First-principles data

EtSH adsorbed on bare Si(100), with buckled dimers (p(2×2)), coverage 0.85 per nm², intact; r2SCAN+rVV10 (remark: at best metastable, as a reacted form is lower in r2SCAN+rVV10); shortest S(adsorbate)-Si(surface) bond length: 2.31 Å; largest change in S-H bond length on adsorption: 0.029 Å